## CsAcS2 in R3m, (11-20) surface, 4.4 Å film
mBEEF results
ionization potential: 4.75 eV

## CaSb2O4 in No. 12, free-standing 2D crystal, 2 layers
HSE06+D3(BJ) results
calculated band gap: 3.75 eV

## bismuth gallium tin telluride BiGaSnTe in No. 160, neutral missing bismuth atom, 28-atom cell, from the pure elements
rVV10 results
formation energy: 0.55 eV

## Co-Pt compound Co3Pt5 in No. 65, neutral missing platinum atom (site 3 of 3), 32-atom cell
OFR2 results
density of states within about 0.4 eV of the Fermi level: 1.065 states/eV per atom
spin polarisation near the Fermi level: -43.01 %
net spin moment of the cell: 29.98 μB
largest spin moment on one atom: 2.067 μB

## Pt-Ag compound Pt5Ag in No. 123, (110)-oriented surface, 7.8 Å film
hybrid DFT (HSE06) results
remark: doubtful
density of states within about 0.2 eV of the Fermi level: 0.817 states/eV per atom

## Ti-Ru-Rh-Al compound TiRu3RhAl3 in No. 99, titanium-site hafnium, 1 in 4
TM results
remark: doubtful: it includes the strain energy of another functional's geometry
substitution energy: 0.22 eV

## Sc2AsPO6 in No. 160
DFT-PBEsol results
static dielectric constant: 9.6

## La-Au compound LaAu5 in No. 191
DFT (r2SCAN) results
lattice constant a: 5.559 Å
lattice constant c: 4.729 Å